{"formula": "HfNZr3(211) slab", "sg": "Pmn21", "xc": "r2SCAN", "surface energy [J/m²]": 1.91}
{"formula": "Cd4SSe2Te(103) slab", "sg": "I-42m", "xc": "r2SCAN+rVV10", "surface energy [J/m²]": 0.61}
{"formula": "Cs3HTe2(130) slab", "sg": "P21/c", "xc": "r2SCAN+rVV10", "surface energy [J/m²]": 0.25}
{"formula": "Mg6GaSn2", "sg": "P-62m", "case": "(21-31) surface", "xc": "r2SCAN", "surface energy [J/m²]": 0.72}
{"formula": "GaRh5Ti2(010) slab", "sg": "Pbam", "xc": "r2SCAN", "surface energy [J/m²]": 2.39}
{"formula": "InNb3O9(10-2) slab", "sg": "P21", "xc": "r2SCAN", "surface energy [J/m²]": 0.80}
{"formula": "ScSe4Te(100) slab", "sg": "C2/m", "xc": "rev-vdW-DF2", "surface energy [J/m²]": 0.19}
{"formula": "half-Heusler NiSbTi(111) slab", "xc": "r2SCAN+rVV10", "surface energy [J/m²]": 1.40}
{"formula": "Ag4AsF48Ta7(100) slab", "sg": "P1", "xc": "r2SCAN+D4", "surface energy [J/m²]": 0.09}
{"formula": "GePbSe2(010) slab", "sg": "Pmc21", "xc": "r2SCAN+rVV10", "surface energy [J/m²]": 0.45}
{"formula": "Y4SbS2", "sg": "Cmcm", "case": "(130) surface", "xc": "r2SCAN+rVV10", "surface energy [J/m²]": 0.98}
{"formula": "Si4Ta3Zr2(110) slab", "sg": "P21/c", "xc": "r2SCAN", "surface energy [J/m²]": 2.35}
{"formula": "γ-AlTi(101) slab", "sg": "P4/mmm", "xc": "PBEsol", "surface energy [J/m²]": 1.90}
{"formula": "ZnIn2SnSb4", "sg": "I-42m", "case": "(110) surface", "xc": "r2SCAN+rVV10", "surface energy [J/m²]": 0.60}
{"formula": "Sb(100) slab", "sg": "Pm-3m", "xc": "r2SCAN+rVV10", "surface energy [J/m²]": 0.50}
{"formula": "NbPdTe2", "sg": "P21/c", "case": "(100) surface", "xc": "r2SCAN+rVV10", "surface energy [J/m²]": 0.21}
{"formula": "F19Fe10O(115) slab", "sg": "Amm2", "xc": "r2SCAN+U", "remark": "may be polar", "surface energy [J/m²]": 0.68}
{"formula": "BrI3(102) slab", "sg": "P-1", "xc": "r2SCAN+rVV10", "surface energy [J/m²]": 0.14}
{"formula": "Ni4PdZr(211) slab", "sg": "F-43m", "xc": "r2SCAN", "surface energy [J/m²]": 2.40}
{"formula": "Zr2N", "sg": "P42/mnm", "case": "(301) surface", "xc": "r2SCAN+rVV10", "surface energy [J/m²]": 2.46}
{"formula": "GaTi4Zn3(010) slab", "sg": "Pmmm", "xc": "r2SCAN", "surface energy [J/m²]": 1.79}
{"formula": "BPSi2(010) slab", "sg": "I212121", "xc": "r2SCAN", "surface energy [J/m²]": 1.52}
{"formula": "Ag3Ga2InSe6(110) slab", "sg": "I-4", "xc": "r2SCAN", "surface energy [J/m²]": 0.35}
{"formula": "Mg2Ir3Si", "sg": "R-3m", "case": "(11-23) surface", "xc": "r2SCAN", "surface energy [J/m²]": 1.75}